Relaxed structures from a DFT study of these cases:
- an O vacancy with added 2 H near the interface of orthorhombic Hf0.5Zr0.5O2(100) on amorphous SiO2
- an O vacancy near the interface of orthorhombic Hf0.5Zr0.5O2(100) on amorphous SiO2

They can include metastable forms and reference structures, such as a clean host or a free molecule. Learned potentials proposed many of the starting structures, and made any amorphous part.

A periodic cell (H2Hf25O173Si37Zr25, charge -2), relaxed in r2SCAN:
262
Lattice="11.3069 0 0 0.0483 11.343 0 0 0 25.8547" pbc="T T T"
O 11.205 10.247 0.015
O 6.749 1.041 0.117
O 2.885 6 0.112
O 9.319 1.85 0.248
O 4.948 7.642 0.23
O 0.374 6.779 0.274
O 7.272 8.836 0.262
O 4.894 4.114 0.376
O 2.455 10.923 0.374
Zr 9.119 4.107 0.943
Zr 2.411 1.836 0.972
Hf 1.108 4.983 0.989
Hf 3.56 9.317 1.113
Zr 11.298 8.588 1.193
Hf 5.908 2.764 1.343
Zr 4.638 5.828 1.297
Zr 6.841 10.694 1.294
Hf 10.465 0.598 1.444
Hf 8.231 7.373 1.401
O 8.806 10.729 1.728
O 4.252 1.581 1.766
O 10.93 3.663 1.809
O 6.595 6.178 1.837
O 1.867 8.422 1.867
O 7.681 3.302 2.41
O 2.024 3.389 2.443
O 5.317 10.065 2.413
O 0.938 1.071 2.464
O 3.161 5.564 2.626
O 8.904 5.586 2.56
O 9.909 7.911 2.554
O 6.481 1.012 2.722
O 4.159 7.89 2.664
O 11.037 10.222 2.678
O 0.677 6.113 2.912
O 5.268 4.025 2.976
O 7.481 8.658 2.961
O 3.004 10.692 3.014
O 9.775 1.609 3.095
Zr 4.598 0.499 3.637
Zr 0.249 2.838 3.635
Zr 2.421 7.315 3.646
Zr 7.056 5.102 3.651
Zr 9.263 9.68 3.736
Hf 7.937 1.799 4.03
Hf 3.417 4.063 4.023
Hf 10.291 6.286 4.029
Hf 5.649 8.569 3.982
Hf 1.25 10.864 3.999
O 3.467 1.971 4.44
O 10.321 4.226 4.507
O 5.806 6.512 4.458
O 1.226 8.779 4.486
O 8.065 11.087 4.505
O 0.489 1.269 5.049
O 5.046 10.321 5.038
O 7.275 3.541 5.061
O 2.74 5.794 5.116
O 9.56 8.076 5.059
O 1.662 3.547 5.234
O 8.463 5.82 5.212
O 6.157 1.285 5.312
O 3.924 8.068 5.258
O 10.71 10.373 5.272
O 4.667 4.223 5.709
O 0.186 6.502 5.708
O 6.953 8.785 5.675
O 2.464 11.062 5.715
O 9.156 1.987 5.751
Zr 2.281 1.79 6.307
Zr 9.082 4.065 6.316
Zr 4.561 6.32 6.302
Zr 0.049 8.614 6.296
Zr 6.829 10.875 6.303
Hf 10.348 0.611 6.64
Hf 8.097 7.39 6.619
Hf 3.622 9.649 6.634
Hf 5.834 2.853 6.682
Hf 1.339 5.109 6.684
O 6.426 6.184 7.108
O 1.91 8.517 7.124
O 8.681 10.792 7.137
O 4.122 1.704 7.174
O 10.936 3.946 7.174
O 0.818 1.097 7.652
O 7.607 3.402 7.741
O 3.123 5.625 7.711
O 9.871 7.918 7.655
O 5.377 10.203 7.67
O 11.023 10.194 7.85
O 8.787 5.646 7.861
O 4.261 7.946 7.873
O 6.5 1.137 7.958
O 1.973 3.37 7.961
O 7.477 8.532 8.329
O 9.728 1.733 8.42
O 5.194 3.928 8.428
O 0.718 6.26 8.35
O 3.023 10.788 8.383
Zr 6.933 5.182 8.947
Zr 2.476 7.4 8.898
Zr 9.164 9.721 8.893
Zr 4.708 0.62 8.974
Zr 0.145 2.864 8.985
Hf 10.183 6.387 9.222
Hf 1.187 10.83 9.188
Hf 5.668 8.673 9.305
Hf 7.894 1.901 9.367
Hf 3.396 4.015 9.373
O 5.655 6.578 9.708
O 1.192 8.772 9.67
O 10.316 4.332 9.887
O 8.137 11.225 9.872
O 3.46 1.936 9.967
O 0.527 1.196 10.217
O 2.668 5.794 10.294
O 9.584 8.136 10.253
O 5.11 10.431 10.276
O 8.388 5.967 10.449
O 10.655 10.379 10.387
O 7.226 3.685 10.478
O 6.133 1.44 10.644
O 3.849 8.188 10.577
O 1.573 3.518 10.716
O 6.979 8.912 10.947
O 9.136 2.16 11.137
O 4.609 4.27 11.085
O 11.308 6.54 11.062
O 2.26 10.851 11.155
Zr 0.117 8.655 11.45
Zr 4.412 6.377 11.464
Zr 2.153 1.578 11.573
Zr 9.008 4.234 11.563
Hf 10.09 0.451 11.711
Zr 6.733 10.94 11.653
Hf 1.164 5.214 11.934
Hf 8.223 7.556 11.85
Hf 5.915 3.061 12.129
O 6.35 6.369 12.197
Hf 3.342 9.503 12.315
O 1.796 8.259 12.352
O 8.505 11.006 12.479
O 10.795 3.917 12.746
O 0.299 1.478 12.771
O 2.931 5.842 12.875
O 9.871 8.216 12.908
O 3.506 1.085 13.008
O 8.76 5.863 13.046
O 11.023 10.348 12.969
O 5.141 10.414 13.107
O 6.134 1.276 13.167
O 4.579 7.759 13.216
O 7.434 3.849 13.318
O 1.881 3.327 13.391
O 7.256 8.322 13.538
O 4.575 3.517 13.637
Si 6.077 7.266 13.585
Si 0.281 2.83 13.669
Si 4.818 0.536 13.793
H 8.771 1.283 13.886
O 0.745 5.881 13.864
H 8.959 1.992 14.02
Si 10.317 9.327 14.012
Si 7.796 5.214 14.189
O 2.675 9.919 14.194
Si 3.199 3.603 14.425
Si 2.23 6.191 14.372
O 6.476 6.085 14.675
O 0.247 8.78 14.89
O 9.162 9.711 15.089
O 2.904 4.977 15.231
Si 1.827 9.016 15.207
O 2.47 7.518 15.254
O 4.807 0.697 15.434
O 2.953 2.436 15.531
O 8.692 5.061 15.542
O 0.354 0.45 15.915
Si 11.222 2.014 15.884
O 9.648 1.996 16.332
Si 4.191 1.877 16.385
O 9.458 7.482 16.472
O 5.201 3.155 16.587
Si 9.167 9.078 16.589
Si 9.424 5.891 16.734
O 1.72 9.702 16.711
O 0.705 2.904 17.001
O 10.88 5.229 17.01
Si 0.482 10.675 17.109
O 7.732 9.274 17.376
O 10.381 9.859 17.357
O 7.62 3.115 17.461
Si 8.945 2.284 17.76
Si 6.141 3.595 17.825
O 3.73 1.46 17.897
Si 11.271 3.972 17.968
O 6.17 5.179 18.208
O 8.713 5.633 18.155
O 0.657 0.197 18.477
O 8.549 0.921 18.526
O 9.993 3.183 18.614
Si 7.087 9.01 18.863
Si 7.404 5.888 19.032
O 5.644 2.745 19.11
O 0.887 4.427 19.194
O 5.482 9.108 19.199
O 7.373 7.476 19.253
Si 4.302 1.879 19.37
O 1.429 6.964 19.661
O 7.801 10.091 19.834
Si 8.582 0.13 19.936
O 0.744 9.457 19.897
Si 0.373 11.012 19.974
O 4.702 0.529 20.136
Si 1.284 5.491 20.32
O 10.133 11.143 20.35
O 3.365 2.701 20.426
O 7.535 5.187 20.475
O 3.163 8.776 20.543
Si 1.616 8.301 20.556
Si 4.773 8.836 20.656
O 2.719 5.142 20.945
O 1.128 0.464 21.11
O 7.991 1.076 21.088
O 5.157 4.397 21.242
O 5.3 7.476 21.361
Si 3.642 3.945 21.47
O 0.243 5.571 21.568
Si 4.753 0.195 21.725
Si 6.653 4.688 21.735
O 5.2 9.983 21.723
O 0.967 8.029 22.022
O 7.322 3.338 22.284
O 3.341 0.409 22.421
Si 7.31 1.736 22.374
O 5.811 1.146 22.486
Si 1.766 0.669 22.574
Si 0.454 6.663 22.772
O 6.554 5.814 22.891
Si 5.51 7.058 22.922
O 1.462 2.156 23.134
O 3.429 3.703 23.059
O 4.115 6.709 23.63
O 10.411 6.736 23.648
O 8.133 1.395 23.729
O 1.256 10.942 23.663
O 1.653 6.29 23.765
O 6.192 8.264 23.769
Si 2.552 2.868 24.158
Si 2.844 6.975 24.651
O 3.34 1.736 24.971
O 2.683 8.499 25.149
Si 7.944 1.882 25.252
Si 10.21 6.428 25.258
Si 5.881 8.687 25.285
Si 1.151 11.093 25.263
O 1.888 3.59 25.495
O 10.706 4.792 25.524
O 7.452 3.384 25.605
O 5.206 10.109 25.657
O 0.597 1.218 25.775
O 8.652 5.884 25.792
O 9.696 7.967 25.846

A periodic cell (H2Hf25O173Si37Zr25, charge -1, net moment 1 μB), relaxed in r2SCAN:
262
Lattice="11.3069 0 0 0.0483 11.343 0 0 0 25.8547" pbc="T T T"
O 11.19 10.256 0.038
O 6.733 1.047 0.143
O 2.878 5.989 0.146
O 9.31 1.849 0.245
O 4.944 7.641 0.229
O 7.268 8.835 0.244
O 0.355 6.771 0.288
O 4.893 4.115 0.38
O 2.452 10.909 0.374
Zr 9.109 4.106 0.936
Zr 2.419 1.839 0.959
Hf 1.097 4.967 0.952
Hf 3.558 9.286 1.061
Zr 11.293 8.588 1.192
Hf 5.915 2.768 1.344
Zr 4.644 5.824 1.3
Zr 6.835 10.685 1.284
Hf 10.463 0.606 1.444
Hf 8.231 7.389 1.391
O 8.8 10.737 1.735
O 4.251 1.597 1.771
O 10.914 3.673 1.815
O 6.598 6.193 1.839
O 1.863 8.438 1.866
O 7.685 3.317 2.409
O 2.025 3.412 2.425
O 5.309 10.087 2.404
O 0.936 1.091 2.469
O 8.896 5.607 2.57
O 9.902 7.927 2.552
O 6.481 1.024 2.734
O 3.19 5.588 2.654
O 4.156 7.919 2.662
O 11.037 10.234 2.691
O 0.689 6.131 2.916
O 7.478 8.682 2.949
O 5.282 4.043 2.978
O 3.005 10.731 3.04
O 9.781 1.619 3.102
Zr 4.595 0.517 3.632
Zr 0.258 2.859 3.626
Zr 2.421 7.339 3.633
Zr 7.06 5.124 3.651
Zr 9.268 9.702 3.736
Hf 7.946 1.817 4.027
Hf 3.429 4.09 4.025
Hf 10.303 6.308 4.02
Hf 5.649 8.603 3.974
Hf 1.253 10.892 4.003
O 3.49 2 4.453
O 10.324 4.245 4.5
O 5.819 6.54 4.45
O 1.241 8.804 4.494
O 8.081 11.105 4.514
O 7.291 3.566 5.048
O 5.058 10.353 5.04
O 0.501 1.3 5.056
O 2.754 5.829 5.121
O 9.569 8.103 5.057
O 1.673 3.576 5.215
O 8.469 5.841 5.215
O 6.177 1.307 5.327
O 3.945 8.1 5.271
O 10.719 10.395 5.288
O 4.682 4.266 5.706
O 0.186 6.536 5.706
O 6.96 8.823 5.668
O 2.462 11.098 5.735
O 9.163 2.019 5.756
Zr 2.298 1.83 6.309
Zr 9.103 4.096 6.311
Zr 4.572 6.366 6.301
Zr 0.075 8.651 6.302
Zr 6.846 10.908 6.312
Hf 10.369 0.648 6.65
Hf 8.127 7.445 6.607
Hf 3.64 9.701 6.643
Hf 5.853 2.89 6.675
Hf 1.369 5.158 6.666
O 6.43 6.248 7.098
O 1.929 8.555 7.126
O 4.127 1.75 7.188
O 10.951 3.992 7.151
O 8.688 10.836 7.152
O 9.898 7.975 7.65
O 0.835 1.163 7.666
O 7.623 3.452 7.712
O 3.147 5.686 7.698
O 5.395 10.258 7.675
O 8.779 5.717 7.846
O 2.002 3.422 7.906
O 4.277 8.003 7.882
O 11.047 10.255 7.874
O 6.505 1.191 7.969
O 0.754 6.289 8.341
O 7.51 8.578 8.323
O 9.757 1.758 8.419
O 5.234 3.975 8.415
O 3.042 10.829 8.409
Zr 6.943 5.248 8.929
Zr 2.506 7.463 8.916
Zr 9.208 9.771 8.919
Zr 4.722 0.684 9.011
Zr 0.181 2.922 8.967
Hf 10.222 6.442 9.209
Hf 1.214 10.9 9.244
Hf 5.701 8.741 9.311
Hf 7.927 1.939 9.354
Hf 3.419 4.071 9.366
O 5.7 6.64 9.686
O 1.216 8.823 9.664
O 10.257 4.375 9.779
O 8.164 11.266 9.877
O 3.481 2.006 10.011
O 0.542 1.281 10.248
O 9.619 8.181 10.248
O 2.749 5.859 10.271
O 5.144 10.494 10.279
O 7.295 3.73 10.399
O 8.41 6.015 10.422
O 10.681 10.428 10.424
O 1.557 3.609 10.526
O 6.162 1.49 10.621
O 3.892 8.254 10.566
O 7.028 8.967 10.946
O 0.049 6.562 11.022
O 9.142 2.206 11.137
O 4.656 4.331 11.063
O 2.209 10.912 11.194
Zr 9.041 4.309 11.504
Zr 4.462 6.462 11.476
Zr 0.161 8.687 11.47
Zr 2.119 1.732 11.649
Zr 6.779 10.997 11.672
Hf 10.122 0.501 11.768
Hf 1.259 5.228 11.924
Hf 8.264 7.604 11.861
Hf 5.919 3.082 12.113
O 6.404 6.439 12.174
O 1.85 8.318 12.335
O 10.874 4.044 12.435
Hf 3.349 9.617 12.357
O 8.529 11.117 12.532
O 0.265 1.609 12.829
O 3.021 5.921 12.854
O 9.926 8.236 12.912
O 3.535 1.013 12.953
O 2.151 3.396 13.024
O 8.806 5.864 13.025
O 11.044 10.379 13.02
O 6.161 1.293 13.136
O 5.214 10.42 13.114
O 7.457 3.88 13.207
O 4.642 7.816 13.212
O 7.325 8.35 13.549
O 4.692 3.481 13.649
Si 6.129 7.311 13.587
Si 10.998 2.921 13.664
Si 4.856 0.548 13.781
O 0.81 5.922 13.807
H 9.571 2.599 13.935
Si 7.814 5.203 14.149
Si 10.39 9.313 14.06
Si 3.212 3.557 14.271
O 2.729 9.906 14.256
Si 2.296 6.164 14.351
O 6.516 6.096 14.641
H 0.33 3.682 14.759
O 0.336 8.728 14.885
O 2.922 4.899 15.144
Si 1.909 8.945 15.247
O 9.241 9.622 15.164
O 2.573 7.463 15.251
O 4.811 0.711 15.41
O 2.906 2.392 15.385
O 8.68 4.953 15.498
O 0.364 0.142 15.983
Si 11.153 1.667 16
Si 4.111 1.883 16.323
O 9.57 1.639 16.404
O 9.494 7.323 16.437
O 5.099 3.168 16.562
Si 9.216 8.915 16.632
Si 9.426 5.737 16.717
O 1.804 9.497 16.802
O 10.848 5 16.981
O 0.616 2.626 17.08
Si 0.536 10.421 17.21
O 7.55 2.992 17.355
O 7.781 9.121 17.412
O 10.443 9.603 17.461
O 3.648 1.442 17.833
Si 8.816 2.105 17.756
Si 6.095 3.52 17.778
Si 11.185 3.759 17.983
O 8.709 5.513 18.14
O 6.17 5.092 18.197
O 0.707 0.015 18.524
O 8.328 0.804 18.568
O 9.869 3.011 18.6
Si 7.093 8.875 18.882
Si 7.408 5.768 19.033
O 5.606 2.657 19.06
O 0.76 4.266 19.226
O 5.477 8.979 19.161
Si 4.247 1.814 19.311
O 7.38 7.349 19.292
O 1.283 6.842 19.639
O 7.765 9.948 19.89
Si 8.495 0.016 19.964
O 0.651 9.343 20.011
Si 0.323 10.907 20.015
O 4.631 0.458 20.083
Si 1.189 5.367 20.308
O 10.075 11.092 20.294
O 3.329 2.638 20.385
O 3.123 8.618 20.415
O 7.532 5.053 20.471
Si 1.576 8.163 20.536
Si 4.724 8.726 20.596
O 2.657 5.068 20.89
O 1.035 0.41 21.14
O 7.953 0.952 21.144
O 5.112 4.358 21.19
Si 3.603 3.888 21.416
O 5.258 7.396 21.351
O 0.208 5.446 21.609
Si 4.682 0.115 21.672
Si 6.607 4.604 21.717
O 5.088 9.893 21.665
O 1.049 7.879 22.046
O 7.223 3.24 22.295
O 3.284 0.359 22.389
Si 7.238 1.64 22.388
O 5.748 1.028 22.47
Si 1.718 0.626 22.574
Si 0.461 6.55 22.789
O 6.516 5.738 22.872
Si 5.487 6.993 22.908
O 3.401 3.656 23.014
O 1.428 2.115 23.141
O 4.096 6.66 23.641
O 8.074 1.338 23.75
O 10.412 6.71 23.65
O 1.228 10.907 23.682
O 1.631 6.173 23.823
O 6.181 8.203 23.753
Si 2.533 2.842 24.129
Si 2.825 6.923 24.651
O 3.328 1.726 24.965
O 2.664 8.455 25.14
Si 7.929 1.872 25.253
Si 10.201 6.425 25.255
Si 5.882 8.668 25.257
Si 1.141 11.088 25.272
O 1.88 3.578 25.474
O 10.694 4.782 25.518
O 7.448 3.38 25.606
O 5.206 10.093 25.629
O 0.598 1.216 25.786
O 8.646 5.885 25.802
O 9.693 7.97 25.838

A periodic cell (H2Hf25O173Si37Zr25, charge +4), relaxed in r2SCAN:
262
Lattice="11.3069 0 0 0.0483 11.343 0 0 0 25.8547" pbc="T T T"
O 2.868 6.053 0.035
O 11.226 10.292 0.042
O 6.752 1.107 0.129
O 0.387 6.81 0.206
O 4.979 7.696 0.183
O 7.299 8.856 0.235
O 9.329 1.907 0.255
O 2.498 10.969 0.342
O 4.864 4.119 0.404
Zr 2.466 1.876 0.883
Zr 9.15 4.14 0.884
Hf 1.111 5.013 0.858
Hf 3.6 9.324 0.974
Zr 11.329 8.6 1.143
Zr 4.64 5.887 1.19
Zr 6.862 10.72 1.199
Hf 5.943 2.794 1.326
Hf 8.258 7.399 1.346
Hf 10.496 0.623 1.384
O 8.823 10.748 1.72
O 4.281 1.601 1.754
O 10.965 3.718 1.782
O 6.6 6.189 1.815
O 1.909 8.473 1.841
O 0.969 1.097 2.423
O 7.727 3.341 2.399
O 5.369 10.105 2.36
O 2.073 3.413 2.468
O 8.931 5.622 2.545
O 9.941 7.937 2.519
O 3.258 5.593 2.618
O 4.208 7.928 2.61
O 6.527 1.039 2.716
O 11.071 10.238 2.661
O 0.742 6.177 2.882
O 5.329 3.986 3.036
O 7.525 8.648 2.961
O 3.056 10.739 3.024
O 9.828 1.642 3.074
Zr 2.466 7.338 3.546
Zr 4.639 0.524 3.556
Zr 0.304 2.86 3.552
Zr 7.08 5.126 3.582
Zr 9.291 9.706 3.655
Hf 5.682 8.603 3.896
Hf 1.291 10.891 3.913
Hf 7.992 1.834 3.957
Hf 3.473 4.085 3.987
Hf 10.346 6.322 3.955
O 3.555 1.986 4.484
O 10.392 4.269 4.477
O 5.846 6.538 4.459
O 1.305 8.796 4.488
O 8.133 11.121 4.504
O 0.564 1.282 4.989
O 7.34 3.573 5.041
O 9.631 8.1 5.035
O 5.107 10.35 5
O 2.799 5.824 5.123
O 8.495 5.857 5.176
O 3.987 8.104 5.238
O 10.754 10.372 5.23
O 6.205 1.313 5.34
O 1.751 3.548 5.31
O 9.223 2.048 5.702
O 4.737 4.275 5.742
O 0.223 6.514 5.719
O 6.993 8.823 5.656
O 2.51 11.084 5.724
Zr 2.37 1.766 6.24
Zr 9.158 4.115 6.198
Zr 4.636 6.36 6.221
Zr 0.145 8.635 6.213
Zr 6.889 10.886 6.226
Hf 10.417 0.634 6.486
Hf 8.188 7.459 6.528
Hf 5.934 2.901 6.614
Hf 3.71 9.678 6.559
Hf 1.411 5.142 6.66
O 10.988 3.975 7.127
O 6.495 6.26 7.117
O 2.002 8.563 7.133
O 8.714 10.857 7.129
O 4.129 1.895 7.313
O 0.835 1.188 7.571
O 9.939 8.024 7.637
O 7.704 3.458 7.704
O 5.42 10.283 7.656
O 3.233 5.661 7.752
O 8.878 5.737 7.81
O 11.113 10.267 7.8
O 4.333 8.002 7.858
O 6.532 1.19 7.991
O 1.938 3.511 8.236
O 9.766 1.68 8.313
O 0.818 6.339 8.334
O 7.567 8.605 8.305
O 3.096 10.911 8.409
O 5.378 3.99 8.464
Zr 7.072 5.275 8.848
Zr 2.535 7.472 8.842
Zr 9.29 9.823 8.814
Zr 0.03 2.851 8.86
Zr 4.753 0.671 8.968
Hf 10.284 6.549 9.127
Hf 1.243 10.961 9.118
Hf 5.754 8.719 9.22
Hf 7.972 1.916 9.275
Hf 3.592 4.083 9.268
O 1.217 8.83 9.599
O 5.732 6.608 9.692
O 10.457 4.488 9.777
O 8.334 11.281 9.972
O 0.961 1.466 10.123
O 3.63 2.085 10.225
O 9.685 8.336 10.289
O 5.182 10.453 10.266
O 7.465 3.701 10.394
O 2.68 5.713 10.417
O 8.527 6.031 10.387
O 10.777 10.62 10.365
O 3.89 8.19 10.564
O 6.332 1.411 10.677
O 9.496 2.291 10.869
O 7.122 8.909 10.891
O 11.309 6.736 10.986
O 4.735 4.383 11.13
O 2.088 10.643 11.215
Zr 9.239 4.308 11.419
Zr 0.243 8.888 11.382
Zr 4.61 6.466 11.451
Zr 6.871 10.796 11.593
Zr 2.299 1.395 11.722
Hf 10.006 0.541 11.755
Hf 8.446 7.571 11.836
Hf 5.984 3.053 11.87
Hf 1.384 5.901 12.019
O 6.537 6.536 12.145
O 0.1 4.231 12.248
O 1.843 8.019 12.328
Hf 3.455 9.52 12.408
O 0.326 1.577 12.641
O 8.371 0.072 12.658
O 8.868 5.767 12.995
O 10.168 8.113 12.984
O 11.017 10.377 13.021
O 3.309 0.278 13.101
O 2.593 2.954 13.057
O 3.239 5.837 13.095
O 4.768 7.914 13.123
O 5.456 10.493 13.106
O 7.167 3.955 13.209
O 5.385 1.807 13.266
Si 11.265 2.998 13.317
O 7.489 8.466 13.449
O 9.628 2.926 13.464
Si 6.269 7.452 13.527
Si 4.762 0.455 13.868
Si 7.737 5.207 14.084
Si 10.462 9.277 14.075
O 1.028 5.971 14.186
H 9.193 2.923 14.33
O 2.945 9.507 14.344
Si 2.668 5.884 14.607
O 6.57 6.26 14.608
Si 2.323 3.115 14.661
O 0.684 3.237 14.713
H 0.397 5.534 14.784
O 0.475 8.902 15.139
O 9.321 9.591 15.161
O 2.925 4.483 15.313
O 8.56 4.815 15.424
Si 2.238 8.645 15.437
O 4.824 0.44 15.491
O 2.863 7.163 15.537
O 2.816 1.908 15.555
O 9.35 7.214 16.201
O 0.605 11.32 16.283
Si 4.147 1.613 16.432
O 5.088 2.941 16.478
Si 9.317 5.643 16.622
Si 9.086 8.778 16.58
O 9.768 1.399 16.701
Si 0.464 9.775 16.713
O 10.785 4.943 16.767
O 1.953 9.169 16.951
Si 11.302 1.182 17.23
O 7.553 2.787 17.241
O 0.71 2.636 17.283
O 7.684 9.069 17.325
O 10.419 9.293 17.431
Si 6.109 3.378 17.67
O 3.716 1.251 17.948
Si 8.815 2.032 17.875
Si 11.139 3.844 17.962
O 6.196 4.971 17.963
O 8.697 5.51 18.076
O 9.809 3.121 18.575
O 0.079 0.582 18.708
O 8.355 0.815 18.802
Si 6.965 8.823 18.823
Si 7.327 5.692 18.91
O 5.623 2.649 19.019
O 0.643 4.549 19.121
O 7.18 7.265 19.099
O 5.379 9.033 19.155
Si 4.301 1.793 19.393
O 1.315 7.051 19.55
O 0.866 9.658 19.644
O 7.726 9.817 19.822
Si 0.155 11.046 20.055
Si 8.474 11.209 20.11
O 4.782 0.525 20.229
Si 1.169 5.579 20.228
O 3.304 2.658 20.344
O 7.461 4.991 20.341
Si 1.534 8.406 20.419
O 3.105 8.733 20.535
O 9.963 10.803 20.534
Si 4.707 8.789 20.644
O 2.61 5.127 20.767
O 5.055 4.401 21.117
O 0.9 0.494 21.184
O 7.788 0.714 21.289
Si 3.538 3.954 21.336
O 5.279 7.432 21.317
O 0.186 5.686 21.511
Si 6.565 4.572 21.625
O 5.116 9.911 21.747
Si 4.693 0.129 21.801
O 0.775 8.2 21.851
O 7.158 3.184 22.168
O 3.222 0.37 22.348
Si 7.17 1.607 22.447
Si 1.669 0.659 22.57
O 5.684 1.031 22.707
Si 0.386 6.824 22.66
O 6.536 5.71 22.783
O 3.326 3.752 22.943
Si 5.544 6.993 22.855
O 1.403 2.141 23.16
O 1.635 6.5 23.625
O 4.159 6.703 23.628
O 10.38 6.822 23.601
O 6.28 8.172 23.72
O 1.217 10.914 23.67
O 8.12 1.424 23.754
Si 2.531 2.899 24.07
Si 2.85 7.029 24.551
O 3.363 1.807 24.919
O 2.721 8.546 25.111
Si 7.954 1.936 25.245
Si 10.208 6.477 25.184
Si 5.941 8.691 25.189
Si 1.17 11.118 25.245
O 1.891 3.624 25.442
O 10.711 4.828 25.46
O 7.458 3.437 25.617
O 5.271 10.127 25.561
O 0.625 1.25 25.762
O 8.665 5.919 25.765
O 9.711 8.006 25.824
